one-shot HSE06 on r2SCAN+rVV10 orbitals and geometries run on a free-standing (-101) film of 12 cation layers cut from monoclinic (P21/c) Hf0.5Zr0.5O2, Hf and Zr in alternate planes, bare (remark: not checked against measurements; the k-mesh can miss a band edge) finished: χ (bulk CBM, two-surface average) = 2.17 eV
r2SCAN+rVV10 run on slab model of the monoclinic ZrO₂ (100) surface (P21/c, free-standing, 6 cation layers), both surfaces substituted, each with 1 × (3 O → 2 N) per 28 Å² (remark: not checked against measurements; the k-mesh can miss a band edge) finished: χ (bulk CBM, two-surface average) = 1.78 eV
one-shot HSE06 on r2SCAN+rVV10 orbitals and geometries run on slab model of the monoclinic HfO₂ (010) surface (P21/c, free-standing, 3 cation layers), uncovered surfaces (remark: not checked against measurements; it may have no barrier to the lower form; only metastable; the k-mesh can miss a band edge) finished: χ (bulk CBM, two-surface average) = 3.16 eV
one-shot HSE06 on r2SCAN+rVV10 orbitals and geometries run on a free-standing (100) film of 5 cation layers cut from α-PbO2-type (Pbcn) TiO2, indexed on a 4.5 × 5.5 × 4.9 Å cell, bare (remark: not checked against measurements; one-shot gaps come out too wide in this compound; the k-mesh can miss a band edge) finished: mean electron affinity of the two faces = 4.35 eV, computed electronic band gap (counting any surface states) = 4.48 eV